orthorhombic Ca4AsCl5 in Cmmm was studied in DFT (r2SCAN), where its magnetic moment per atom equals 0.00 μ_B/atom.
In experiments on Mo3Ge (Pm-3n), the superconducting temperature is 1.5 K (A-15). Within isotropic Eliashberg theory in r²SCAN, A15 Mo3Ge is found to have a r2SCAN superconducting transition temperature from isotropic Eliashberg theory of 1.2 K.
Within DFT (r2SCAN), tetragonal ordered Mg0.5Zn0.5Se in I-42d is found to have an E_form of -1.15 eV per atom.
In the lab, MnGaGe (P4/nmm) shows an ordered moment of 1.66 μB (Cu2Sb type, for Mn, M(I) site) and a saturation magnetisation of 0.417 T (293 K). tetragonal MnGaGe in P4/nmm was studied in DFT (r2SCAN), where its maximum on-site magnetic moment equals 3.42 μB, its volume magnetization μ_0M equals 0.00 T, its abs(P(E_F)) equals 0.00 % and its lowest energy among non-FM spin configurations, referenced to FM equals -17.8 meV per magnetic atom.